| crystal | symmetry | functional | remark | result |
|---|---|---|---|---|
| ZrPtAl | No. 189 | PBEsol | - | lattice constant a 7.026 Å; lattice constant c 3.675 Å; density 9.934 g/cm³; mean distance to the nearest neighbour 2.672 Å |
| CoPt<sub>2</sub>Sn | No. 123 | r2SCAN | not the ground state | net moment 0.5 μB/atom |